2H-tungsten disulfide, Ta(W) defect, 2H polytype, at the measured lattice, charge -1, atom: S with 2 W at 2.41 Å and 1 Ta at 2.44 Å, 2.4 Å from the defect by r²SCAN ΔSCF (remark: such values missed their lab check, which had only other elements) → EB(S 2p) − EB(S 2p, perfect crystal) -0.73 eV, initial-state contribution to the S 2p core-level shift relative to the perfect crystal -0.76 eV, final-state contribution to the S 2p core-level shift relative to the perfect crystal 0.03 eV